{"compound": "CsInBr2", "space_group": "R-3m", "system": "+0.75% biaxial strain in the (0001) plane", "method": "BLYP", "calculated smallest direct gap [eV]": 3.030}
{"compound": "CoNiZnGe", "space_group": "I-4m2", "method": "HSE06", "lowest zone-centre optic mode frequency (negative when imaginary) [cm⁻¹]": 125.5}
{"compound": "InGa2B2P5", "space_group": "R3m", "method": "PET-OMAD-S (machine-learned potential)", "remark": "without LO-TO splitting", "highest Γ-point phonon frequency [cm⁻¹]": 717}
{"compound": "BeHgS₂", "space_group": "#115", "method": "PET-MAD-S 1.6 (machine-learned potential)", "formation enthalpy [eV atom⁻¹]": -0.67}
{"compound": "ZrTe₂S₆", "space_group": "#12", "system": "(001) plane strained biaxially by -3%", "method": "rVV10", "lowest zone-centre optic mode frequency (negative when imaginary) [cm⁻¹]": 36.93}
{"compound": "Ca2Cd3ZnO6", "space_group": "C2", "method": "MACE-MPA-0 (machine-learned potential)", "lowest zone-centre optic mode frequency (negative when imaginary) [cm⁻¹]": 60.76}
{"compound": "2H-WS2", "space_group": "P63/mmc", "system": "-4.5% uniaxial strain along [1-100], other dimensions held", "method": "B3LYP", "calculated band-gap energy [eV]": 2.09, "experiment": "unstrained WS2 (P63/mmc): band gap = 1.35 eV (indirect)"}
{"compound": "CaBi₂SnO₆", "space_group": "#146", "method": "PBEsol", "formation enthalpy [eV atom⁻¹]": -1.78}
{"compound": "ZrAuHg₄", "space_group": "#191", "method": "LDA", "remark": "doubtful: it includes the strain energy of another functional's geometry", "formation enthalpy [eV atom⁻¹]": -0.10}
{"compound": "RaSnF₆", "space_group": "#148", "method": "PBEsol", "lowest zone-centre optic mode frequency (negative when imaginary) [cm⁻¹]": 70.38, "relative permittivity ε_r (electronic contribution, averaged over directions)": 2.468, "directionally averaged long-wavelength refractive index": 1.571, "optical anisotropy Δn (n_e − n_o)": 0.034}
{"compound": "α-germanium monosulfide", "system": "uniaxial strain ε = -0.8% along [001]", "method": "LDA", "remark": "doubtful: it relaxed to a cell whose proportions differ from the given one's by over 8%", "E(ε) − E(0) [meV atom⁻¹]": 0.138, "uniaxial stress (+ tensile, − compressive) [GPa]": -0.285}
{"compound": "Cd₂Zr₃O₈", "space_group": "#12", "system": "uniaxial strain ε = -1.6% along [001]", "method": "HISS+SOC", "calculated smallest direct gap [eV]": 5.912}
{"compound": "AlInSbBi", "space_group": "#25", "method": "vdW-DF2", "lowest zone-centre optic mode frequency (negative when imaginary) [cm⁻¹]": 32.89}
{"compound": "ordered Hg₀.₂Zn₀.₈Te", "space_group": "#160", "method": "HSE06", "calculated band-gap energy [eV]": 1.28}
{"compound": "Mg₃SSe₂", "space_group": "#71", "system": "under 5 GPa", "method": "r²SCAN", "remark": "without LO-TO splitting", "highest Γ-point phonon frequency [cm⁻¹]": 291}
{"compound": "Na2LiN9", "space_group": "C2/m", "method": "sX-LDA", "calculated smallest direct gap [eV]": 4.923}
{"compound": "LN-type zinc metastannate", "system": "uniaxial strain ε = +2.25% along [0001]", "method": "PBEsol+D3(BJ)", "calculated band-gap energy [eV]": 1.19, "experiment": "unstrained ZnSnO3 (R3c): band gap = 3.4 eV"}
{"compound": "NiSi2P3", "space_group": "Imm2", "system": "+3% uniaxial strain along [100], other dimensions held", "method": "MACE-MPA-0 (machine-learned potential)", "remark": "without LO-TO splitting", "highest Γ-point phonon frequency [cm⁻¹]": 369}
{"compound": "CuPt-ordered Ga2SbAs", "space_group": "R3m", "system": "1 + 1 superlattice", "method": "PET-OMat-S (machine-learned potential)", "average lattice thermal conductivity at 300 K [W m⁻¹ K⁻¹]": 16.23, "in-plane (⊥ c) lattice thermal conductivity at 300 K [W m⁻¹ K⁻¹]": 17.12, "phonon thermal conductivity along the c-axis at 300 K [W m⁻¹ K⁻¹]": 14.46, "average κ_L at 300 K (isotopically pure) [W m⁻¹ K⁻¹]": 16.52}
{"compound": "Sr₄CdS₅", "space_group": "#139", "method": "PBEsol", "atomic volume [Å³ per atom]": 25.3}
{"compound": "Sc₃AuIn₂", "space_group": "#123", "method": "N12", "calculated band-gap energy [eV]": 0.00}
{"compound": "RbCdGaBr₆", "space_group": "#149", "method": "HSE06", "calculated smallest direct gap [eV]": 3.663}
{"compound": "ordered Ca₂Sn₀.₅Ge₀.₅P₂", "space_group": "#8", "method": "PBEsol", "remark": "doubtful: the gap is so narrow that the bands may be crossed or inverted", "calculated band-gap energy [eV]": 0.09}
{"compound": "Ti2TaZrN4", "space_group": "I4/mmm", "method": "LDA", "remark": "doubtful: it includes the strain energy of another functional's geometry", "formation enthalpy [eV atom⁻¹]": -1.95}